Relaxed structures from a DFT study of the step BH3(g) → BH2* + H* (at the two atoms of one dimer (bare Si and bare C)) on clean Si(001)-2×1

They can include metastable forms, forms that only their symmetry keeps from distorting, and reference structures, such as a clean host or a free molecule. Many lattices were held, and may come from another functional. Learned potentials proposed many of the starting structures, and made any amorphous part.

A slab (1 B, 1 C, 35 H and 111 Si atoms), relaxed in r2SCAN+rVV10 with the first 64 atoms held:
148
Lattice="15.3748 0 0 0 15.3748 0 0 0 21" pbc="T T F"
H 1.922 0.789 4.75
H 5.766 0.789 4.75
H 9.609 0.789 4.75
H 13.453 0.789 4.75
H 1.922 3.055 4.75
H 5.766 3.055 4.75
H 9.609 3.055 4.75
H 13.453 3.055 4.75
H 1.922 4.633 4.75
H 5.766 4.633 4.75
H 9.609 4.633 4.75
H 13.453 4.633 4.75
H 1.922 6.899 4.75
H 5.766 6.899 4.75
H 9.609 6.899 4.75
H 13.453 6.899 4.75
H 1.922 8.476 4.75
H 5.766 8.476 4.75
H 9.609 8.476 4.75
H 13.453 8.476 4.75
H 1.922 10.742 4.75
H 5.766 10.742 4.75
H 9.609 10.742 4.75
H 13.453 10.742 4.75
H 1.922 12.32 4.75
H 5.766 12.32 4.75
H 9.609 12.32 4.75
H 13.453 12.32 4.75
H 1.922 14.586 4.75
H 5.766 14.586 4.75
H 9.609 14.586 4.75
H 13.453 14.586 4.75
Si 1.922 1.922 5.718
Si 5.766 1.922 5.718
Si 9.609 1.922 5.718
Si 13.453 1.922 5.718
Si 1.922 5.766 5.718
Si 5.766 5.766 5.718
Si 9.609 5.766 5.718
Si 13.453 5.766 5.718
Si 1.922 9.609 5.718
Si 5.766 9.609 5.718
Si 9.609 9.609 5.718
Si 13.453 9.609 5.718
Si 1.922 13.453 5.718
Si 5.766 13.453 5.718
Si 9.609 13.453 5.718
Si 13.453 13.453 5.718
Si 0 1.922 7.077
Si 3.844 1.922 7.077
Si 7.687 1.922 7.077
Si 11.531 1.922 7.077
Si 0 5.766 7.077
Si 3.844 5.766 7.077
Si 7.687 5.766 7.077
Si 11.531 5.766 7.077
Si 0 9.609 7.077
Si 3.844 9.609 7.077
Si 7.687 9.609 7.077
Si 11.531 9.609 7.077
Si 0 13.453 7.077
Si 3.844 13.453 7.077
Si 7.687 13.453 7.077
Si 11.531 13.453 7.077
Si 3.907 0 8.432
Si 7.675 0 8.439
Si 11.586 0 8.436
Si 15.351 0 8.439
Si 3.867 3.848 8.443
Si 7.622 3.843 8.43
Si 11.559 3.841 8.425
Si 15.305 3.85 8.44
Si 3.909 7.687 8.431
Si 7.653 7.687 8.414
Si 11.6 7.687 8.415
Si 15.372 7.687 8.426
Si 3.867 11.527 8.442
Si 7.622 11.532 8.43
Si 11.559 11.534 8.425
Si 15.305 11.525 8.44
Si 9.628 7.688 9.633
Si 1.95 0 9.687
Si 9.638 0 9.708
Si 1.89 3.847 9.69
Si 9.591 3.813 9.661
Si 1.958 7.687 9.691
Si 1.89 11.528 9.69
Si 9.591 11.562 9.661
Si 5.795 0 9.893
Si 13.468 0 9.898
Si 5.749 3.856 9.909
Si 13.411 3.863 9.909
Si 5.794 7.688 9.891
Si 13.49 7.688 9.863
Si 5.749 11.518 9.909
Si 13.41 11.512 9.909
Si 9.578 5.747 10.919
Si 9.578 9.628 10.92
Si 1.92 1.922 11.012
Si 9.609 1.925 11.027
Si 1.92 5.766 11.019
Si 1.92 9.608 11.019
Si 1.92 13.452 11.012
Si 9.609 13.451 11.026
Si 5.767 1.924 11.303
Si 13.444 1.932 11.303
Si 5.795 5.788 11.324
Si 13.418 5.812 11.312
Si 5.795 9.587 11.324
Si 13.417 9.563 11.312
Si 13.444 13.443 11.304
Si 5.767 13.45 11.304
Si 3.733 1.818 12.547
Si 0.103 2.03 12.545
Si 0.092 5.67 12.549
Si 7.88 5.711 12.526
Si 11.321 6.038 12.482
Si 11.321 9.338 12.482
Si 0.091 9.703 12.549
Si 7.88 9.664 12.526
Si 0.103 13.343 12.544
Si 3.733 13.558 12.548
Si 11.415 1.888 12.559
Si 7.796 2.035 12.555
Si 3.744 5.879 12.555
Si 3.745 9.498 12.554
Si 7.797 13.339 12.555
Si 11.414 13.487 12.558
Si 0.983 -0.001 13.28
Si 8.674 -0.001 13.281
Si 2.854 3.851 13.281
Si 10.517 3.961 13.317
Si 0.993 7.687 13.29
C 10.777 7.687 13.341
Si 10.516 11.414 13.317
Si 2.854 11.526 13.281
Si 8.761 7.687 13.52
Si 3.208 0.001 14.002
Si 10.892 0 13.959
Si 0.625 3.848 13.996
Si 8.302 3.88 13.976
Si 3.214 7.688 14.014
Si 0.625 11.526 13.996
Si 8.301 11.494 13.977
B 10.86 7.687 14.896
H 8.615 7.687 15.018
H 10.904 6.655 15.502
H 10.903 8.719 15.502

A slab (1 B, 1 C, 35 H and 111 Si atoms), relaxed in rev-vdW-DF2 with the first 64 atoms held:
148
Lattice="15.3748 0 0 0 15.3748 0 0 0 21" pbc="T T F"
H 1.922 0.789 4.75
H 5.766 0.789 4.75
H 9.609 0.789 4.75
H 13.453 0.789 4.75
H 1.922 3.055 4.75
H 5.766 3.055 4.75
H 9.609 3.055 4.75
H 13.453 3.055 4.75
H 1.922 4.633 4.75
H 5.766 4.633 4.75
H 9.609 4.633 4.75
H 13.453 4.633 4.75
H 1.922 6.899 4.75
H 5.766 6.899 4.75
H 9.609 6.899 4.75
H 13.453 6.899 4.75
H 1.922 8.476 4.75
H 5.766 8.476 4.75
H 9.609 8.476 4.75
H 13.453 8.476 4.75
H 1.922 10.742 4.75
H 5.766 10.742 4.75
H 9.609 10.742 4.75
H 13.453 10.742 4.75
H 1.922 12.32 4.75
H 5.766 12.32 4.75
H 9.609 12.32 4.75
H 13.453 12.32 4.75
H 1.922 14.586 4.75
H 5.766 14.586 4.75
H 9.609 14.586 4.75
H 13.453 14.586 4.75
Si 1.922 1.922 5.718
Si 5.766 1.922 5.718
Si 9.609 1.922 5.718
Si 13.453 1.922 5.718
Si 1.922 5.766 5.718
Si 5.766 5.766 5.718
Si 9.609 5.766 5.718
Si 13.453 5.766 5.718
Si 1.922 9.609 5.718
Si 5.766 9.609 5.718
Si 9.609 9.609 5.718
Si 13.453 9.609 5.718
Si 1.922 13.453 5.718
Si 5.766 13.453 5.718
Si 9.609 13.453 5.718
Si 13.453 13.453 5.718
Si 0 1.922 7.077
Si 3.844 1.922 7.077
Si 7.687 1.922 7.077
Si 11.531 1.922 7.077
Si 0 5.766 7.077
Si 3.844 5.766 7.077
Si 7.687 5.766 7.077
Si 11.531 5.766 7.077
Si 0 9.609 7.077
Si 3.844 9.609 7.077
Si 7.687 9.609 7.077
Si 11.531 9.609 7.077
Si 0 13.453 7.077
Si 3.844 13.453 7.077
Si 7.687 13.453 7.077
Si 11.531 13.453 7.077
Si 3.906 0 8.444
Si 11.586 0 8.449
Si 15.35 0 8.45
Si 7.62 3.843 8.441
Si 11.561 3.84 8.435
Si 3.908 7.687 8.445
Si 7.652 7.687 8.426
Si 11.599 7.687 8.429
Si 15.372 7.687 8.437
Si 7.62 11.532 8.441
Si 11.561 11.534 8.435
Si 7.675 0 8.451
Si 3.866 3.848 8.454
Si 15.305 3.85 8.453
Si 3.866 11.527 8.453
Si 15.305 11.525 8.453
Si 1.948 0 9.712
Si 9.637 0 9.735
Si 1.892 3.847 9.715
Si 9.593 3.809 9.68
Si 1.956 7.687 9.718
Si 9.626 7.688 9.659
Si 1.892 11.527 9.715
Si 9.593 11.566 9.68
Si 5.795 0 9.91
Si 13.469 0 9.918
Si 5.747 3.858 9.928
Si 13.41 3.863 9.93
Si 5.794 7.688 9.912
Si 13.492 7.688 9.882
Si 5.747 11.517 9.928
Si 13.41 11.512 9.93
Si 1.919 1.922 11.049
Si 9.575 5.743 10.951
Si 9.575 9.633 10.952
Si 1.919 13.452 11.048
Si 9.607 1.926 11.063
Si 1.918 5.766 11.058
Si 1.918 9.608 11.059
Si 9.607 13.449 11.062
Si 5.766 1.924 11.327
Si 13.443 1.932 11.331
Si 13.42 5.812 11.339
Si 13.419 9.563 11.339
Si 13.443 13.443 11.332
Si 5.766 13.45 11.328
Si 5.795 5.788 11.354
Si 5.795 9.587 11.353
Si 11.326 6.036 12.52
Si 11.325 9.34 12.521
Si 3.739 1.809 12.589
Si 11.418 1.881 12.604
Si 0.097 2.04 12.59
Si 7.788 2.046 12.599
Si 0.086 5.66 12.597
Si 7.878 5.696 12.569
Si 3.749 5.888 12.6
Si 3.749 9.489 12.6
Si 0.086 9.713 12.597
Si 7.877 9.678 12.57
Si 0.098 13.334 12.589
Si 7.788 13.328 12.598
Si 11.417 13.494 12.603
Si 3.738 13.568 12.589
Si 0.985 -0.001 13.324
Si 8.672 -0.001 13.32
Si 2.852 3.85 13.326
Si 0.994 7.686 13.339
Si 2.853 11.527 13.325
Si 10.507 3.959 13.368
C 10.782 7.687 13.386
Si 10.506 11.417 13.368
Si 8.754 7.687 13.563
Si 3.225 0.001 14.089
Si 10.907 0 14.053
Si 0.608 3.847 14.089
Si 8.272 3.88 14.075
Si 3.232 7.688 14.105
Si 0.608 11.526 14.088
Si 8.272 11.495 14.076
B 10.871 7.687 14.942
H 8.606 7.686 15.074
H 10.919 6.647 15.551
H 10.919 8.726 15.552

A slab (1 B, 1 C, 35 H and 111 Si atoms), relaxed in PBEsol with the first 64 atoms held:
148
Lattice="15.3748 0 0 0 15.3748 0 0 0 21" pbc="T T F"
H 1.922 0.789 4.75
H 5.766 0.789 4.75
H 9.609 0.789 4.75
H 13.453 0.789 4.75
H 1.922 3.055 4.75
H 5.766 3.055 4.75
H 9.609 3.055 4.75
H 13.453 3.055 4.75
H 1.922 4.633 4.75
H 5.766 4.633 4.75
H 9.609 4.633 4.75
H 13.453 4.633 4.75
H 1.922 6.899 4.75
H 5.766 6.899 4.75
H 9.609 6.899 4.75
H 13.453 6.899 4.75
H 1.922 8.476 4.75
H 5.766 8.476 4.75
H 9.609 8.476 4.75
H 13.453 8.476 4.75
H 1.922 10.742 4.75
H 5.766 10.742 4.75
H 9.609 10.742 4.75
H 13.453 10.742 4.75
H 1.922 12.32 4.75
H 5.766 12.32 4.75
H 9.609 12.32 4.75
H 13.453 12.32 4.75
H 1.922 14.586 4.75
H 5.766 14.586 4.75
H 9.609 14.586 4.75
H 13.453 14.586 4.75
Si 1.922 1.922 5.718
Si 5.766 1.922 5.718
Si 9.609 1.922 5.718
Si 13.453 1.922 5.718
Si 1.922 5.766 5.718
Si 5.766 5.766 5.718
Si 9.609 5.766 5.718
Si 13.453 5.766 5.718
Si 1.922 9.609 5.718
Si 5.766 9.609 5.718
Si 9.609 9.609 5.718
Si 13.453 9.609 5.718
Si 1.922 13.453 5.718
Si 5.766 13.453 5.718
Si 9.609 13.453 5.718
Si 13.453 13.453 5.718
Si 0 1.922 7.077
Si 3.844 1.922 7.077
Si 7.687 1.922 7.077
Si 11.531 1.922 7.077
Si 0 5.766 7.077
Si 3.844 5.766 7.077
Si 7.687 5.766 7.077
Si 11.531 5.766 7.077
Si 0 9.609 7.077
Si 3.844 9.609 7.077
Si 7.687 9.609 7.077
Si 11.531 9.609 7.077
Si 0 13.453 7.077
Si 3.844 13.453 7.077
Si 7.687 13.453 7.077
Si 11.531 13.453 7.077
Si 3.912 0 8.433
Si 7.675 0 8.438
Si 11.59 0 8.439
Si 15.352 0 8.438
Si 3.864 3.848 8.441
Si 7.611 3.843 8.427
Si 11.563 3.84 8.421
Si 15.299 3.85 8.44
Si 0.002 7.687 8.426
Si 3.92 7.687 8.434
Si 7.665 7.687 8.422
Si 11.605 7.687 8.423
Si 3.864 11.527 8.441
Si 7.61 11.532 8.426
Si 11.563 11.534 8.42
Si 15.299 11.525 8.44
Si 9.588 3.801 9.644
Si 9.588 11.574 9.643
Si 1.952 0 9.687
Si 9.637 0.001 9.713
Si 1.887 3.847 9.69
Si 1.965 7.687 9.693
Si 9.638 7.688 9.66
Si 1.887 11.528 9.69
Si 5.8 0 9.893
Si 13.473 0 9.899
Si 5.74 3.856 9.907
Si 13.408 3.864 9.909
Si 5.806 7.688 9.895
Si 13.499 7.688 9.864
Si 5.74 11.519 9.907
Si 13.407 11.511 9.909
Si 9.586 5.72 10.927
Si 9.586 9.656 10.928
Si 1.919 1.922 11.016
Si 9.603 1.927 11.028
Si 1.92 5.766 11.024
Si 1.92 9.608 11.025
Si 9.603 13.449 11.026
Si 1.919 13.452 11.016
Si 5.767 1.925 11.298
Si 13.445 1.933 11.297
Si 5.795 5.783 11.322
Si 13.422 5.811 11.309
Si 5.796 9.592 11.321
Si 13.421 9.565 11.309
Si 5.767 13.45 11.299
Si 13.444 13.442 11.298
Si 3.737 1.802 12.545
Si 11.415 1.882 12.549
Si 0.098 2.049 12.545
Si 7.872 5.648 12.53
Si 0.09 5.652 12.55
Si 11.339 6.051 12.494
Si 11.339 9.324 12.496
Si 0.09 9.721 12.549
Si 7.871 9.726 12.531
Si 0.098 13.325 12.544
Si 11.414 13.492 12.548
Si 3.737 13.577 12.545
Si 7.79 2.06 12.554
Si 3.748 5.897 12.555
Si 3.749 9.482 12.554
Si 7.791 13.313 12.554
Si 0.993 0 13.23
Si 8.677 -0.001 13.213
Si 2.842 3.852 13.233
Si 1.006 7.687 13.245
Si 2.843 11.527 13.232
Si 10.503 3.97 13.278
Si 8.795 7.687 13.334
C 10.73 7.687 13.281
Si 10.501 11.404 13.278
Si 3.202 0.003 14.024
Si 10.88 0 13.962
Si 0.629 3.848 14.024
Si 8.301 3.864 14.041
Si 3.214 7.69 14.04
Si 0.63 11.525 14.023
Si 8.299 11.51 14.043
H 8.942 7.686 14.945
B 10.385 7.687 14.873
H 10.536 6.645 15.475
H 10.535 8.727 15.477
